crystal & space group & case & functional & remark & result \\
\hline
Pb2SeTe(110) surface & P2/m & 3.8 Å film & DFT (r2SCAN) & - & ionization potential (IP) 4.30 eV \\
Ge3Si(110) surface & I-42d & 4.0 Å film, hydrogen-capped & DFT (r2SCAN) & - & surface energy γ relative to the bulk crystal and gas-phase H2 0.271 J m⁻² \\
TaTi4Hf3N8 & R-3m & point defect Ti_Hf^0, 32-atom cell & DFT (r2SCAN) & - & average outward movement of the atoms coordinating the defect site -0.029 Å; maximum change in position of a host atom 0.092 Å \\
Ni3PtFeMn(110) surface & P4mm & 5.6 Å film & HSEsol & - & vacuum work function 4.50 eV \\
AlZnSrBa(11-20) surface & R3m & 8.9 Å film & DFT (LDA) & - & density of states within about 0.2 eV of the Fermi energy 1.230 states/eV per atom \\
ZnHgS2(11-20) surface & R3m & 5.9 Å film & DFT (LDA) & - & theoretical band-gap energy 1.75 eV \\
Cu5Rh & P4/mmm & - & hybrid DFT (HSE06) & - & theoretical band-gap energy 0.00 eV \\
TiAl & Pmma & Mo substituting for Ti (next to 6 Al and 6 Ti), 1 in 16 & DFT (r2SCAN) & - & energy of substitution 0.04 eV \\
AlInPSb(11-20) surface & P3m1 & 4.2 Å film & DFT (PBEsol) & - & surface energy per unit area 0.49 J m⁻² \\
TlCl & Fm-3m & (110) surface, 11.2 Å film & TM & - & electron affinity (EA) 3.24 eV \\
Ag3PSe4 & I-42m & - & DFT (PBEsol) & - & E_onset (α = 10 μm⁻¹) 1.184 eV; reflectance R at λ = 589 nm 30.59 %; optical constant n at 589 nm 3.303; extinction coefficient at 589 nm 0.720; optical constant n at 193 nm 1.885; extinction coefficient at 193 nm 1.501 \\
Sc2Pt10SiGe & I4/mmm & - & PET-OMat-S (machine-learned potential) & - & Hill-averaged shear modulus GH 76.53 GPa; Hill Young's modulus EH 202.9 GPa; highest Gamma-point phonon wavenumber of the calculated cell 341.7 cm^-1; formation energy referenced to the P4/mmm phases of ScPt5Si and ScPt5Ge 4.122 meV per atom; Poisson's ratio from the Hill-averaged bulk and shear moduli 0.326; longitudinal sound speed in the polycrystalline material 4.349 km/s \\
PtSn2S4Se2 & Cm & - & rVV10 & doubtful: it relaxed to a cell whose proportions differ from the given one's by over 8% & conduction-band effective mass 0.34 mₑ \\
In2TeS & R3m & sheet, 3 layers & r2SCAN+SOC & - & theoretical band-gap energy 0.28 eV \\
Zr4Cu4AlGa3 & P-43m & - & DFT (LDA) & doubtful: it includes the strain energy of another functional's geometry & ΔEf -0.40 eV atom⁻¹ \\
Al9Mn3Si & P63/mmc & point defect Zn_Al (13-fold site), 1 in 18 & PET-OMat-S (machine-learned potential) & - & energy of substitution 0.40 eV \\
PdFe3Mn2 & C2/m & - & MACE-MPA-0 (machine-learned potential) & - & Hill-averaged shear modulus GH 75.54 GPa; Hill Young's modulus EH 182.9 GPa; Poisson's ratio from the Hill-averaged bulk and shear moduli 0.210; longitudinal sound speed in the polycrystalline material 4.895 km/s; vt (polycrystal) 2.964 km/s; Debye characteristic temperature from elastic data 421.9 K \\
RbCsC2 & Pnma & point defect Cs_Rb^0, 32-atom cell, from the pure elements & DFT (PBEsol) & - & formation energy E_f 0.06 eV \\
strontium orthogermanate & Ama2 & - & B3LYP & - & theoretical largest eigenvalue gap in the neighborhood of the Fermi level 5.193 eV; theoretical gap between the highest occupied and lowest unoccupied levels 5.193 eV \\
Ga2Mg4N(110) surface & I41/amd & 7.5 Å film & DFT (LDA) & - & theoretical band-gap energy 0.00 eV \\
AlFeMn(101) surface & P4/nmm & 10.7 Å film & PET-OMat-S (machine-learned potential) & - & surface energy per unit area 2.36 J m⁻² \\
PtBa2Si & Amm2 & point defect Sr_Ba (next to 6 Ba, 3 Pt and 4 Si), 1 in 16 & DFT (LDA) & - & density of states within about 0.4 eV of the Fermi energy 0.601 states/eV per atom \\
In3Au2(0001) surface & P63/mmc & 6.6 Å film & vdW-DF & doubtful: the k-mesh, or the interpolation on it, may be too coarse & vacuum work function 3.69 eV \\
InPt8 & I4/mmm & - & MACE-MPA-0 (machine-learned potential) & without LO-TO splitting & top zone-centre optical mode 163 cm^-1 \\
NaLi5Te2F2 & I4/mmm & - & WC & - & conduction-band effective mass 0.46 mₑ \\
Ir2Ru7Nb3 & P-4m2 & point defect V_Ru^0 (site 1 of 4), 48-atom cell & hybrid DFT (HSE06) & - & density of states within about 0.4 eV of the Fermi energy 0.783 states/eV per atom \\
NbHf4C4 & I4/m & point defect Ne_i^0, 36-atom cell & TASK & - & density of states within about 0.4 eV of the Fermi energy 0.285 states/eV per atom \\
Ir2Co4Pt & C2 & - & vdW-DF2 & - & total magnetic moment per atom 0.71 μB per atom \\
Ti6Ge2Pt & P-62m & - & LAK & doubtful: it includes the strain energy of another functional's geometry & ΔEf -0.61 eV atom⁻¹ \\
tantalum digermanide(0001) surface & P6222 & 4.5 Å film & DFT (PBEsol) & - & density of states within about 0.2 eV of the Fermi energy 0.583 states/eV per atom \\
MnPbTeO6 & P312 & neutral F interstitial, 27-atom cell & DFT (r2SCAN) & not the ground state & net spin magnetisation per cell 8 μB; maximum site-projected spin moment 2.573 μB \\
ZrCuGa & P-6m2 & (11-20) surface, 6.2 Å film & DFT (LDA) & doubtful: it includes the strain energy of another functional's geometry & surface energy per unit area 2.28 J m⁻² \\